Computed values

According to DFT-r2SCAN, CsAlS2 [C2/c, monoclinic] has a shortest distance from Cs to its first shell of neighbours of 3.692 Å and a longest distance from Cs to its first shell of neighbours of 3.771 Å.
According to DFT-r2SCAN, Cs2MoO2S2 [C2/c, monoclinic] has a shortest distance from Cs to its first shell of neighbours of 3.068 Å and a longest distance from Cs to its first shell of neighbours of 3.128 Å.
At the DFT-r2SCAN level, Cs2SiS3 [C2/m, monoclinic] shows a shortest distance from Cs to its first shell of neighbours of 3.479 Å and a longest distance from Cs to its first shell of neighbours of 3.949 Å.